DFT results

DFT-LDA predicts that AlNb<sub>3</sub>C<sub>2</sub> (P6<sub>3</sub>/mmc, no. 194) (+2% biaxial strain in the (0001) plane) has a near-Fermi-level density of states (DOS, window half-width ≈ 0.4 eV) of 0.360 states/eV per atom.
GGA-PBEsol gives Cd<sub>8</sub>NaCsSb<sub>6</sub> (Pmmm, no. 47) a near-Fermi-level density of states (DOS, window half-width ≈ 0.4 eV) of 0.180 states/eV per atom.
PW91 gives CsW2O6 (Fd-3m) (+1% biaxial strain in the (001) plane) a near-Fermi-level density of states (DOS, window half-width ≈ 0.4 eV) of 0.505 states/eV per atom.
RPBE gives CuTe (copper monotelluride) (P6<sub>3</sub>/mmc, no. 194) (at 2.5 GPa) a near-Fermi-level density of states (DOS, window half-width ≈ 0.4 eV) of 0.323 states/eV per atom.
DFT-LDA gives ordered ReS0.25Se0.25Te1.5 (P3m1, trigonal) a near-Fermi-level density of states (DOS, window half-width ≈ 0.4 eV) of 0.871 states/eV per atom and a maximum atom-resolved spin moment of 0.002 μB.
GGA-PBE gives Ta6Cr7 (R-3m) (on the lattice of W6Cr7) a near-Fermi-level density of states (DOS, window half-width ≈ 0.4 eV) of 0.865 states/eV per atom.
DFT-LDA gives AgRbF<sub>3</sub> (Pm-3m, no. 221) (started as Pm-3m) a near-Fermi-level density of states (DOS, window half-width ≈ 0.4 eV) of 0.254 states/eV per atom, a G<sub>H</sub> of 21.98 GPa, an E<sub>VRH</sub> of 60.52 GPa, an elastic stiffness constant C<sub>11</sub> of 131.6 GPa, an elastic stiffness constant C<sub>12</sub> of 57.06 GPa and an elastic stiffness constant C<sub>44</sub> of 15.20 GPa.
r²SCAN predicts that Ga<sub>3</sub>B<sub>3</sub>N<sub>4</sub>P<sub>2</sub> (P3m1, no. 156) has a near-Fermi-level density of states (DOS, window half-width ≈ 0.4 eV) of 0.224 states/eV per atom.